DFT results

optB88-vdW predicts that the (100) facet of orthorhombic barium zinc oxysulfide (BaZnOS) (#63) (film 7.8 angstroms in thickness) has a computed smallest direct gap of 2.268 eV.
GGA-PBEsol gives the (110) facet of beta-YDS (film 5.4 angstroms in thickness) a computed smallest direct gap of 3.766 eV.
LDA gives rhombohedral BiSbSnTe$_{4}$ (#160) (remark: doubtful: the gap is so narrow that the bands may be crossed or inverted) a computed smallest direct gap of 0.069 eV.
LDA gives the (100) surface of HfO2 (P42/nmc) (7.1 Å film) a computed smallest direct gap of 3.672 eV. When bulk HfO2 (phase not stated) is measured, the smallest direct gap is 5.9 eV.
r²SCAN predicts that the (001) facet of cubic rubidium tetrahydroborate (#216) (film 13.9 angstroms in thickness) has a computed smallest direct gap of 6.376 eV.
HSE06@PBE gives orthorhombic Cl$_{4}$MgNa$_{2}$ (#55) a computed smallest direct gap of 6.411 eV.
HSE06@PBE predicts that the (11-20) facet of trigonal AlGaInP$_{3}$ (#156) (film 4.0 angstroms in thickness) has a computed smallest direct gap of 2.893 eV.
HSE06@PBE gives a two-dimensional (2D) nanosheet of monoclinic S$_{3}$SeSn$_{2}$ (#8) (2L) a computed smallest direct gap of 1.827 eV.
GGA-PBEsol gives a two-dimensional (2D) nanosheet of rhombohedral GaInS$_{2}$ (#160) (1-layer slab) a computed smallest direct gap of 2.031 eV.
GGA-PBEsol predicts that the (010) surface of orthorhombic PdS2 (Pbca) (8.4 Å film) (remark: doubtful: the gap is so narrow that the bands may be crossed or inverted) has a computed smallest direct gap of 0.488 eV.
HSE06@PBE gives a two-dimensional (2D) nanosheet of monoclinic CdH$_{4}$O$_{4}$Zn (#10) (1-layer slab) a computed smallest direct gap of 4.047 eV.
GGA-PBEsol gives tetragonal AlInSe$_{4}$Tl$_{2}$ (#121) a computed smallest direct gap of 0.378 eV.